1. half-Heusler YPdSb: HSE06 + spin-orbit coupling thermopower S (undoped, T = 300 K) 207 uV/K, thermopower S (undoped, T = 600 K) 71 uV/K, thermopower S (undoped, T = 900 K) 31 uV/K
2. indium tungsten oxide (InWO₄) (P2₁/c): r2SCAN+U 1D u_rms(In) at 298 K 0.069 Å, 1D u_rms(W) at 298 K 0.057 Å, 1D u_rms(O) at 298 K 0.077 Å